Calculated properties

crystal	space group	method	remark	Pugh's ratio B/G	compressional wave velocity [km s⁻¹]	transverse speed of sound [km s⁻¹]	Debye velocity [km s⁻¹]	Debye temperature θD [K]	amorphous limit of the lattice thermal conductivity [W/m-K]
tetragonal HfZr2Zn	P4/mmm	r2SCAN	metallic, and in good metals electrons carry most of the heat	2.36	4.35	2.26	2.53	274	0.65
C14H18CuMo4N10O13	P-1	r2SCAN+rVV10	-	2.24	4.32	2.28	2.55	352	1.1
C6H8N2O6	P-1	r2SCAN+rVV10	-	2.47	4.29	2.20	2.46	353	1.1
orthorhombic CaMgB14	Imma	r2SCAN	-	0.90	13.1	8.75	9.56	1415	4.2
cubic AlTi4Se4S4	F-43m	r2SCAN	-	1.89	5.07	2.83	3.15	338	0.77
monoclinic Ca3IrC4	C2/m	r2SCAN	metallic, and in good metals electrons carry most of the heat	2.35	5.01	2.61	2.92	344	0.89
orthorhombic Zr3SiN	Cmcm	r2SCAN	metallic, and in good metals electrons carry most of the heat	1.64	6.98	4.05	4.49	524	1.3
orthorhombic Mg3Zn2	Immm	r2SCAN	metallic, and in good metals electrons carry most of the heat	1.73	5.11	2.92	3.24	361	0.85
cubic TiNiCuGa	F-43m	r2SCAN	metallic, and in good metals electrons carry most of the heat	2.98	5.61	2.70	3.03	386	1.1
tetragonal Ba2InGa4Al3	P-4m2	r2SCAN	metallic, and in good metals electrons carry most of the heat	1.50	4.37	2.59	2.87	298	0.65
orthorhombic Sr2ZrTe4	Pbam	r2SCAN+rVV10	-	2.04	3.45	1.88	2.09	191	0.38
hohmannite (Fe2O(SO4)2·8H2O)	P-1	r2SCAN+U+rVV10	-	2.27	4.90	2.58	2.89	415	1.3
hexagonal Zr3Ru3Ge2Si	P-62m	r2SCAN	metallic, and in good metals electrons carry most of the heat	1.90	6.25	3.47	3.87	454	1.1
monoclinic NaVO2	C2/m	r2SCAN+U	-	1.52	7.52	4.45	4.93	671	1.9
orthorhombic K2OsCOBr5	Pnma	r2SCAN+rVV10	-	2.73	2.45	1.22	1.37	136	0.30
K3PuO4(OH)2·2H2O	P21/c	r2SCAN	-	2.11	3.83	2.07	2.31	300	0.84